optB86b-vdW run on R-stacked bilayer WSe2 sliding from the AbA BcB to the AbA CaC configuration, with -4% biaxial strain applied, stacking notation starts at the bottom, capitals mark anions (remark: not checked against measurements; sensitive to the choice of valence shells) finished: energy of a shear domain wall (Frenkel-Kontorova model) = 1.002 eV/nm, energy of a tensile domain wall (Frenkel-Kontorova model) = 1.560 eV/nm, width of a tensile domain wall (Frenkel-Kontorova model) = 7.75 nm
detailed balance with unit sticking on optB88-vdW//rev-vdW-DF2 run on CH3OH adsorbed on Al/Co-terminated CoAl(110) (remark: the same calculation in rev-vdW-DF2 missed its lab check on binding energies) finished: log10 of the desorption rate constant in s⁻¹ (200 °C) = 9.4, log10 of the desorption rate constant in s⁻¹ (300 °C) = 10.5, log10 of the desorption rate constant in s⁻¹ (400 °C) = 11.1
optB88-vdW//r2SCAN+rVV10 run on native copper oxide modeled as Cu2O(100) with 5.6 bridging OH nm⁻², reaction C4H10O3P* + H2O → BuPO3H2 + OH* at a full inhibitor layer of butylphosphonic acid (bound by BuPO3H2 + OH* → PC4H10O3* + H2O; 5.6 per nm²), 1.43 nm² supercell (remark: r2SCAN+rVV10 missed its lab check on layers' densities and losses) finished: reaction energy (from the separated reactants to the adsorbed products) = 0.88 eV, reaction energy (from the separated reactants to the separated products) = 1.27 eV, desorption energy of the gaseous product = 0.39 eV
ωB97M-V//ωB97X-D3(BJ) run on gas-phase dissociation NEt⁺ (rearranged) → CH3CHN + H⁺, parent molecule: ethylnitrene (remark: not checked against measurements) finished: dissociation energy at 0 K = 7.85 eV